Computed values

r2SCAN meta-GGA gives Rb2CO3 (P21/c) a slope of Eg versus pressure of 337 meV/GPa, a computed hydrostatic deformation potential of the gap (dE_g/dlnV) of -6.31 eV, a computed logarithmic volume derivative of the minimum direct bandgap of -6.40 eV and a bulk modulus under hydrostatic loading of 18.7 GPa.
r2SCAN+U gives VWO4 (P-1) a slope of Eg versus pressure of -7.0 meV/GPa, a computed hydrostatic deformation potential of the gap (dE_g/dlnV) of 1.53 eV, a volume dependence of the magnetic moment, ∂ln m/∂ln V of 0.38 and a bulk modulus under hydrostatic loading of 219 GPa.
r2SCAN+rVV10 gives MnOSe (Pnma, no. 62) a slope of Eg versus pressure of -4.6 meV/GPa, a computed hydrostatic deformation potential of the gap (dE_g/dlnV) of 0.16 eV, a computed logarithmic volume derivative of the minimum direct bandgap of 0.13 eV, a volume dependence of the magnetic moment, ∂ln m/∂ln V of 0.18 and a bulk modulus under hydrostatic loading of 35.2 GPa.
r2SCAN meta-GGA gives BiInSnO6 (P42nm, no. 102) a slope of Eg versus pressure of 46.6 meV/GPa, a computed hydrostatic deformation potential of the gap (dE_g/dlnV) of -7.95 eV, a computed logarithmic volume derivative of the minimum direct bandgap of -7.95 eV and a bulk modulus under hydrostatic loading of 171 GPa.
r2SCAN meta-GGA predicts that KCaAsO4 (Cmcm, no. 63) has a slope of Eg versus pressure of 49.3 meV/GPa, a computed hydrostatic deformation potential of the gap (dE_g/dlnV) of -3.53 eV, a computed logarithmic volume derivative of the minimum direct bandgap of -3.22 eV and a bulk modulus under hydrostatic loading of 71.5 GPa.
r2SCAN meta-GGA gives KAlAs2O7 (P-1, no. 2) a slope of Eg versus pressure of 55.4 meV/GPa, a computed hydrostatic deformation potential of the gap (dE_g/dlnV) of -3.00 eV, a computed logarithmic volume derivative of the minimum direct bandgap of -3.05 eV and a bulk modulus under hydrostatic loading of 54.1 GPa.
r2SCAN meta-GGA gives NaGdS2 (R-3m) a slope of Eg versus pressure of -45.1 meV/GPa, a computed hydrostatic deformation potential of the gap (dE_g/dlnV) of 2.08 eV, a computed logarithmic volume derivative of the minimum direct bandgap of 2.08 eV, a volume dependence of the magnetic moment, ∂ln m/∂ln V of 0.01 and a bulk modulus under hydrostatic loading of 46.1 GPa.
r2SCAN+rVV10 predicts that C14H18F6N2O2 (P-1, no. 2) has a slope of Eg versus pressure of -72.4 meV/GPa, a computed hydrostatic deformation potential of the gap (dE_g/dlnV) of 0.97 eV, a computed logarithmic volume derivative of the minimum direct bandgap of 0.93 eV and a bulk modulus under hydrostatic loading of 13.5 GPa.
r2SCAN+U predicts that ZnCoCr4O8 (F-43m) has a slope of Eg versus pressure of 2.4 meV/GPa, a computed hydrostatic deformation potential of the gap (dE_g/dlnV) of -0.48 eV, a computed logarithmic volume derivative of the minimum direct bandgap of -0.48 eV, a volume dependence of the magnetic moment, ∂ln m/∂ln V of 0.21 and a bulk modulus under hydrostatic loading of 198 GPa.
r2SCAN meta-GGA predicts that KAg3Mn(CN)6 (P312, no. 149) has a slope of Eg versus pressure of -179 meV/GPa, a computed hydrostatic deformation potential of the gap (dE_g/dlnV) of 2.65 eV, a computed logarithmic volume derivative of the minimum direct bandgap of 2.64 eV, a volume dependence of the magnetic moment, ∂ln m/∂ln V of -0.03 and a bulk modulus under hydrostatic loading of 14.7 GPa.
r2SCAN+rVV10 gives ordered AgGa0.5Al0.5Te2 (I-4, no. 82) a slope of Eg versus pressure of 75.5 meV/GPa, a computed hydrostatic deformation potential of the gap (dE_g/dlnV) of -3.74 eV, a computed logarithmic volume derivative of the minimum direct bandgap of -3.74 eV and a bulk modulus under hydrostatic loading of 49.6 GPa.
r2SCAN+rVV10 gives ordered SnSe0.5S1.5 (R-3m, no. 166) a slope of Eg versus pressure of -177 meV/GPa, a computed hydrostatic deformation potential of the gap (dE_g/dlnV) of 4.26 eV, a computed logarithmic volume derivative of the minimum direct bandgap of 4.64 eV and a bulk modulus under hydrostatic loading of 24.1 GPa.